First-principles data

(010)-oriented orthorhombic Pd-Cu-Zn compound PdCu$_{5}$Zn$_{6}$ surface in Cmmm, 11.4 Å film by SG4 (remark: doubtful: it includes the strain energy of another functional's geometry) -> specific surface energy 1.61 J m⁻²
(11$\bar{2}$0)-oriented rhombohedral In$_{5}$Te$_{2}$Se$_{2}$S surface in R3m, 6.2 Å film by DFT-PBEsol -> specific surface energy 0.35 J m⁻²
(110)-oriented tetragonal Nb-Ru compound Nb$_{5}$Ru$_{3}$ surface in P4/mmm, 6.7 Å film by PET-OMAD-S (machine-learned potential) -> specific surface energy 2.27 J m⁻²
Ca2Pb in Pnma, (100) surface, 11.0 Å film by DFT-r2SCAN (remark: doubtful: it includes the strain energy of another functional's geometry) -> specific surface energy 0.63 J m⁻²
YTaIr2Sb2 in Pmn21, (100) surface, 11.2 Å film by PET-OMAD-S+D3(BJ) (machine-learned potential) -> specific surface energy 2.15 J m⁻²
Mg2IrSi2 in P4/mbm, (100) surface, 9.3 Å film by DFT-r2SCAN -> specific surface energy 1.67 J m⁻²
MnP-type WP in Pnma, (010) surface, 9.7 Å film by r2SCAN+SOC (remark: doubtful: it includes the strain energy of another functional's geometry) -> specific surface energy 2.10 J m⁻²
orthorhombic cadmium telluride (CdTe) in Pbca, (110) slab, 9.0 Å film by DFT (LDA) (remark: doubtful: it includes the strain energy of another functional's geometry) -> specific surface energy 0.39 J m⁻²
Ta4NiP in P4/mcc, (101) surface, 7.6 Å film by optB86b-vdW (remark: doubtful: it includes the strain energy of another functional's geometry) -> specific surface energy 2.78 J m⁻²
tetragonal yttrium zirconium arsenide (YZrAs) in P4/nmm, (100) slab, 4.1 Å film by DFT-HSE06 (remark: doubtful: it includes the strain energy of another functional's geometry) -> specific surface energy 1.43 J m⁻²
(10$\bar{1}$0)-oriented rhombohedral Ni$_{3}$Se$_{2}$ surface, 5.1 Å film by MS1 (remark: doubtful: it includes the strain energy of another functional's geometry) -> specific surface energy 0.88 J m⁻²
(100)-oriented tetragonal SrRuPF surface in P4/nmm, 8.0 Å film by vdW-DF3-opt1 (remark: doubtful: it includes the strain energy of another functional's geometry) -> specific surface energy 1.44 J m⁻²